First-principles data

Rb2YP2S7 [C2] was studied in r2SCAN+rVV10, where its principal component of the electric field gradient at the yttrium site equals -5.52 ×10²¹ V/m² and its yttrium electric field gradient (EFG) asymmetry parameter equals 0.26.
In2 La1 Zn1 [Cmcm, orthorhombic] was studied in r²SCAN, where its principal component of the electric field gradient at the zinc site equals 1.50 ×10²¹ V/m², its zinc electric field gradient (EFG) asymmetry parameter equals 0.70, its Zn quadrupolar coupling constant C$_Q$ (absolute value) equals 4.42 MHz and its highest-frequency Zn NQR line equals 1.23 MHz.
Within r2SCAN+rVV10, C$_{16}$H$_{30}$N$_4$O$_2$S$_2$ [P$\bar{1}$, triclinic] is found to have a number of 2p electrons per nitrogen atom in filled states of 3.4, a band center ε_2p − E$_{VBM}$ of occupied N states of -5.91 eV, a number of 3p electrons per sulfur atom in filled states of 4.4 and a band center ε_3p − E$_{VBM}$ of occupied S states of -1.19 eV.
Ac1 K1 O3 Pb1 [P2$_1$/m, monoclinic] was studied in r2SCAN+rVV10, where its effective mass of holes in the [10$\bar{1}$] direction equals 1.6 m_0, its hole effective mass along the b axis equals 3.8 m_0 and its hole mass 13° off [101] equals 4.5 m_0.